Simulation summary

formula  symmetry  case  method  remark  result  lab value
CdS  P6₃mc  temperature: 300, mass of: Cd, mass: 65.4  Boltzmann equation in the hybrid HSE06, with Cd's mass set to 65.4  -  relative coherence contribution to the lattice thermal conductivity at room temperature (BTE, HSE06, mass of one element modified) 2.94 %; HSE06-BTE ratio of four-phonon to total scattering for heat-conducting modes at room temperature, with the mass of one atomic species altered 30.3 %; Λ50% of κL accumulation (300 K, BTE, HSE06, one element's mass changed) 185.9 nm; κL along a at room temperature (HSE06 BTE, one element's mass changed) 15.35 W/(m·K); b-axis lattice thermal conductivity κ_lat at room temperature with mass substitution on one element (HSE06, phonon BTE) 15.35 W/(m·K); κ_lat,c (300 K, BTE, HSE06, mass substitution on one element) 12.21 W/(m·K)  -
MnCo₅Ga₆  Immm  -  r2SCAN meta-GGA  -  intermediate-to-maximum principal plasma frequency ratio 0.61; solar absorptivity of a planar surface 48 %; daylight transmittance at a film thickness of 200 nm 0.00 %; −ε1/ε2 at 555 nm 0.00; reflectivity R(λ = 555 nm) 48 %; reflectivity difference ΔR between polarisations at λ = 555 nm 6 points  -
MgZnS₂  Pmn2₁  -  r2SCAN meta-GGA  -  ρ_calc 3.03 g cm⁻³; energy relative to competing phases 27 meV/atom; atomisation energy per atom 3.58 eV per atom  -
Al2WO6  P-31m  -  r2SCAN meta-GGA  -  a-axis lattice thermal conductivity at room temperature (r2SCAN, phonon BTE) 21.38 W/(m·K); lattice contribution to the thermal conductivity along b at room temperature (Boltzmann transport, r2SCAN meta-GGA) 21.38 W/(m·K); c-axis lattice thermal conductivity at room temperature from the Boltzmann transport equation with r2SCAN 25.78 W/(m·K); r2SCAN BTE mean free path Λ50 at 50% thermal conductivity accumulation at room temperature 66.5 nm; isotopically pure average lattice thermal conductivity at room temperature (r2SCAN, BTE) 23.09 W/(m·K); 4ph scattering rate Γ_4ph normalised by the total rate for heat-carrying modes at room temperature (BTE with r2SCAN force constants) 2.3 %  -
SrLaMgTaO₆  P2₁  -  HSE06 hybrid DFT  -  calculated minimum direct band gap 5.92 eV  -
grossite CaAl₄O₇  -  -  HSE06 hybrid DFT  -  calculated minimum direct band gap 5.82 eV; ρ_calc 2.89 g cm⁻³; energy relative to competing phases -13 meV/atom  density 2.91 g/cm³ (293 K)
Hf5ZnSnSb2  Cmcm  -  r2SCAN meta-GGA  -  formation enthalpy -0.54 eV per atom  -
V₄W₃Al  Pmmm  wavelength: 633, thickness: 10  PBEsol, for the best-conducting or the mean polarisation  above a zero of ε1 at 3.02 eV that is too damped to count  lowest plasmon energy ħω_p (highest-conductivity or averaged polarization) 22.25 eV  -